First-principles data

Compound & Symmetry & Case & Theory & Remark & Result \\
\hline
HfZrB4 & P6/mmm, No. 191 & biaxial ε∥ = -3%, (10-10) plane & DFT-LDA & - & volume 9.2 Å³/atom \\
Ag2ZnGeS2Se2 & Fmm2, No. 42 & - & GGA-PBEsol & - & shear modulus (Hill average) 19.31 GPa; Young's modulus (Hill average) 52.64 GPa; Poisson's ratio (Hill average) 0.363; longitudinal speed of sound in a polycrystal 4.112 km/s; transverse speed of sound in a polycrystal 1.906 km/s; elastic Debye temperature 226.4 K \\
Pr2Fe2O3Se2 & I4/mmm & -3% biaxial strain in the (001) plane & HSE06 hybrid DFT & - & largest spin moment on one atom 3.221 μB \\
C2H6Cl5SeTa & Cmc21 & +3.38% shear strain between [001] and [100] & rVV10 & - & hole mass (harmonic mean over directions) 3.399 m_e; energy relative to the unstrained cell -0.078 meV/atom; shear stress 0.022 GPa \\
V4FeS4 & I4/m & - & r2SCAN meta-GGA & - & volume 13.9 Å³/atom \\
Ti2VSi3 & Amm2, No. 38 & biaxial ε∥ = -0.5%, (010) plane & r2SCAN meta-GGA & - & longest distance from V to its first shell of neighbours 2.831 Å; strain normal to the (010) plane 0.457 % \\
Mg3Y4Sn & R-3m & -0.8% uniaxial strain along [11-20] & GGA-PBEsol & - & volume 25.8 Å³/atom \\
TlZnI3 & C2/m, No. 12 & - & DFT-LDA & - & mean electron mass 0.49 m_e \\
La2Pt2Pd4B & I4/mmm, No. 139 & biaxial ε∥ = -2%, (001) plane & PET-MAD-S 1.6 (machine-learned potential) & - & volume 17.2 Å³/atom \\
Hf3InP & Cmcm & +1.6% uniaxial strain along [010] & HSE06 hybrid DFT & - & density of states within about 0.2 eV of the Fermi level 0.525 states/eV per atom \\
MoCoGe & Pnma, No. 62 & - & mBEEF & doubtful: the average over energy may be far from the value at the Fermi level itself, and can even change the other way & density of states within about 0.4 eV of the Fermi level 0.820 states/eV per atom \\
Rh4BiP3S4 & R3 & - & r2SCAN meta-GGA & - & volume 16.4 Å³/atom \\